Simulation summary

At the CCSD(T)//ωB97X-D3(BJ) level, e + Sn(OH)2 → OH + Sn(OH)+ + 2e (dissociative ionization, gas phase) (remark: not checked against measurements) shows a thermochemical threshold energy at 0 K of 10.86 eV.
According to r2SCAN-D4//ωB97X-D3(BJ), the gas-phase ion-pair formation e⁻ + Ru(EtCp)Et(CO)2 → RuEt(CO)2⁺ + EtCp⁻ + e⁻ (remark: not checked against measurements) has a thermochemical threshold energy at 0 K of 9.09 eV.
According to B2GP-PLYP-D3(BJ)//ωB97X-D3(BJ), the gas-phase dissociative electron attachment e⁻ + AuMe3(PMe3) → AuMe2(PMe3)⁻ (as loosely held pieces) + CH3 (remark: not checked against measurements) has a thermochemical threshold energy at 0 K of 0.56 eV.
At the PBE0-D3(BJ)//ωB97X-D3(BJ) level, the gas-phase dissociative electron attachment e⁻ + InMe2I → InMeI⁻ + CH3 (remark: not checked against measurements) shows a thermochemical threshold energy at 0 K of 0.38 eV.